DFT-PBEsol predicts that hexagonal VSi2 has a resistivity from phonons at 300 K (in the basal plane) of 61.81 μΩ cm, a resistivity from phonons at 300 K (along c) of 32.59 μΩ cm, an electron-phonon coupling constant λ of 0.369 and an electrons' mean free path at 300 K of 4.234 nm. Experimentally, it has a resistivity of 59.6 μΩ cm (CrSi2 type, single crystal, in the basal plane, 298 K) and a resistivity of 34.13 μΩ cm (single crystal, along c, 293 K).
DFT-r2SCAN predicts that TiV2WN4 in P3m1 (in the unit cell of TiTa2WN4) (remark: doubtful) has a resistivity from phonons at 300 K (in the basal plane) of 46.79 μΩ cm, a resistivity from phonons at 300 K (along c) of 5373 μΩ cm, an electron-phonon coupling constant λ of 0.228 and an electrons' mean free path at 300 K of 5.503 nm.
DFT-r2SCAN predicts that Ti2ZnGa3 in R-3m has a resistivity from phonons at 300 K (in the basal plane) of 29.41 μΩ cm, a resistivity from phonons at 300 K (along c) of 34.01 μΩ cm, an electron-phonon coupling constant λ of 0.182 and an electrons' mean free path at 300 K of 6.633 nm.
DFT-r2SCAN predicts that MgSc2B6 in P6/mmm has a resistivity from phonons at 300 K (in the basal plane) of 23.97 μΩ cm, a resistivity from phonons at 300 K (along c) of 7.462 μΩ cm, an electron-phonon coupling constant λ of 0.299 and an electrons' mean free path at 300 K of 13.91 nm.
DFT-r2SCAN gives Ti2PdAl8 in P4/mmm a resistivity from phonons at 300 K (in the basal plane) of 26.73 μΩ cm, a resistivity from phonons at 300 K (along c) of 54.31 μΩ cm, an electron-phonon coupling constant λ of 0.448 and an electrons' mean free path at 300 K of 5.144 nm.
DFT-PBEsol predicts that Ir2NiSi6 in P-3m1 (in the unit cell of Co2NiSi6) has a resistivity from phonons at 300 K (in the basal plane) of 15.44 μΩ cm, a resistivity from phonons at 300 K (along c) of 30.97 μΩ cm, an electron-phonon coupling constant λ of 0.531 and an electrons' mean free path at 300 K of 8.134 nm.
DFT-PBEsol predicts that MAX-phase Ta2GaC has a resistivity from phonons at 300 K (in the basal plane) of 13.81 μΩ cm, a resistivity from phonons at 300 K (along c) of 42.66 μΩ cm, an electron-phonon coupling constant λ of 0.387 and an electrons' mean free path at 300 K of 7.714 nm.
DFT-PBEsol predicts that LaAg2Si2 in I4/mmm has a resistivity from phonons at 300 K (in the basal plane) of 13.22 μΩ cm, a resistivity from phonons at 300 K (along c) of 13.13 μΩ cm, an electron-phonon coupling constant λ of 0.225 and an electrons' mean free path at 300 K of 15.35 nm.